DFT results

[MACE-MPA-0 (machine-learned potential)] W₂TaN₃ (P-62m): formation enthalpy = -0.51 eV atom⁻¹